Simulation summary

| compound | space group | system | method | remark | result |
|---|---|---|---|---|---|
| Ba3SbBO3 | P63/mmc | electrons | HSE06 + SOC | - | Seebeck coefficient α for a doping density of 1e+18/cm³ at 600 K -730 uV/K; Seebeck coefficient α for a doping density of 1e+19/cm³ at 600 K -532 uV/K; Seebeck coefficient α for a doping density of 1e+20/cm³ at 600 K -336 uV/K; Seebeck coefficient α for a doping density of 1e+21/cm³ at 600 K -153 uV/K |
| CaTiN2 | #59 | p-type transport | r2SCAN + SOC | The undoped crystal's own electrons and holes change the coefficient by 10 μV/K or more up to 10¹⁸ per cm³ at 900 K, and the second set's often at heavier doping and lower temperature too. Those values hang on the gap, and on giving electrons and holes the same relaxation time. r2SCAN usually makes a gap too narrow. HSE06 gives these bands a gap of 1.84 eV | Seebeck coefficient α for a doping density of 1e+18/cm³ at 600 K 597 uV/K; Seebeck coefficient α for a doping density of 1e+19/cm³ at 600 K 401 uV/K; Seebeck coefficient α for a doping density of 1e+20/cm³ at 600 K 222 uV/K; Seebeck coefficient α for a doping density of 1e+21/cm³ at 600 K 86 uV/K |
| Sr5OS4 | #79 | electron carriers | r2SCAN + SOC | - | Seebeck coefficient α for a doping density of 1e+18/cm³ at 600 K -603 uV/K; Seebeck coefficient α for a doping density of 1e+19/cm³ at 600 K -406 uV/K; Seebeck coefficient α for a doping density of 1e+20/cm³ at 600 K -214 uV/K; Seebeck coefficient α for a doping density of 1e+21/cm³ at 600 K -60 uV/K |
| YMgInS4 | #74 | electron carriers | r2SCAN + SOC | - | Seebeck coefficient α for a doping density of 1e+18/cm³ at 600 K -393 uV/K; Seebeck coefficient α for a doping density of 1e+19/cm³ at 600 K -205 uV/K; Seebeck coefficient α for a doping density of 1e+20/cm³ at 600 K -70 uV/K |